DFT results

Formula; Symmetry; Method; Remark; Result; experiment
CaV2O4; R3m; HSE06; -; computed minimum direct energy gap 2.73 eV; CaV2O4 (calcium ferrite type, Pnma): optical gap = 0.07 eV (polycrystal, onset of interband conductivity, optical conductivity)
NiZn3; P63/mmc; r2SCAN; -; "interband ε_2 at 0.5 eV 35; interband ε_2 at 0.75 eV 40; interband ε_2 at 1 eV 17; interband ε_2 at 1.25 eV 7.7; interband ε_2 at 1.5 eV 7.3; interband ε_2 at 2 eV 7.7"; -
C8H18Cl3O5Pr; P-1; HSE06; 4f levels left out; computed E_g 6.5 eV; -
Ag2AuSn; I-4m2; r2SCAN; -; "Bader partial charge averaged over Ag sites 0.04 e; Bader partial charge averaged over Au sites -0.58 e; Bader partial charge averaged over Sn sites 0.49 e"; -
CsRb2KI4; P2/m; r²SCAN+rVV10; -; "Bader partial charge averaged over Cs sites 0.80 e; Bader partial charge averaged over Rb sites 0.82 e; Bader partial charge averaged over K sites 0.84 e; Bader partial charge averaged over I sites -0.82 e"; -
La7As5Te; Cmcm; r²SCAN+rVV10; -; ΔH_f -1.7 eV per atom; -
CaAgAs; P4/nmm; r2SCAN; -; "electric field gradient V_zz at Ca 1.09 ×10²¹ V/m²; EFG asymmetry parameter η at the Ca site 0.00; Ca quadrupolar coupling magnitude 1.08 MHz; maximum calcium nuclear quadrupole resonance (NQR) frequency 0.231 MHz; electric field gradient V_zz at Ag -1.43 ×10²¹ V/m²; EFG asymmetry parameter η at the Ag site 0.00"; -
Fr3Mn2I8; R-3m; r²SCAN+U+rVV10; -; net spin moment 0.7 Bohr magnetons per atom; -
Sr3AlP3; Pnma; r²SCAN+rVV10; -; ΔH_f -1.2 eV per atom; -
KTa(AsO4)2; C2/m; r2SCAN; -; "number of electrons in occupied 4p states per As atom 1.2; band center ε_4p − E_VBM of occupied As states -4.63 eV; number of electrons in occupied 2p states per O atom 4.9; band center ε_2p − E_VBM of occupied O states -2.42 eV"; -
NiPo2; P-3m1; r²SCAN+rVV10; -; "R(450 nm) 55 %; R(550 nm) 69 %; R(633 nm) 72 %; R(650 nm) 72 %"; -
KNa4SnSb3; P21/c; r²SCAN+rVV10; -; "computed minimum direct energy gap 0.84 eV; computed E_gap with SO coupling 0.49 eV"; -
Ba2TmSbO6; Fm-3m; r2SCAN; 4f levels left out; "E_above_hull 0.0 meV atom⁻¹; ρ_calc 7.49 g/cm3; ΔH_f (incl. SOC) -2.990 eV per atom"; -
Mg11Ni4Ga9; Cmmm; r2SCAN; -; "shortest Ni–Ga bond length 2.36 Å; shortest Mg–Ni bond length 2.67 Å; shortest Mg–Ga bond length 2.80 Å"; -
Sc3Pd2AuIn3; P-62m; r2SCAN; -; "shortest Pd–In bond length 2.78 Å; shortest Au–In bond length 2.79 Å; shortest Sc–Pd bond length 2.93 Å"; -
Y6UO12; R-3; r2SCAN; -; compression modulus 147 GPa; -
YRh2Al2; P4/nmm; r2SCAN; -; "electric field gradient V_zz at Y 0.67 ×10²¹ V/m²; EFG asymmetry parameter η at the Y site 0.00"; -
Co2AuZn3; Cmmm; r2SCAN; -; "real permittivity ε′ at 633 nm 1.2; ε″(633 nm) 19"; -
In2GaSe4; I-42m; r²SCAN+rVV10; -; Fermi-level density of states 0.33 per eV per atom; -
La5CoGe2; Pbam; r2SCAN; -; site-projected magnetic moment of Co -0.23 μ_B; -
CsPaV2O8; P-3m1; r2SCAN; -; "electron eff. mass (ab plane) 1.5 mₑ; m_e*[001] 23 mₑ"; -
hcp thallium metal; -; r2SCAN; -; "real permittivity ε′ at 633 nm -24; ε″(633 nm) 22"; -
MnRh5In4; P4/mmm; r2SCAN; -; "C11 240 GPa; C12 140 GPa; C13 139 GPa; C33 241 GPa; C44 93.2 GPa; C66 95.0 GPa"; -
Zr4Co3Al16; P4/mmm; r2SCAN; -; "plasma frequency ω_p 3.22 eV; r.m.s. Fermi speed 4.27 ×10⁵ m/s; resistivity–mean free path product (ρλ) 22.0 ×10⁻¹⁶ Ω m²; lowest Drude plasma frequency 2.40 eV; Drude plasma energy (maximum over directions) 3.56 eV; product of bulk resistivity and mean free path (ρ_0λ) along the optimal axis 18.0 ×10⁻¹⁶ Ω m²"; -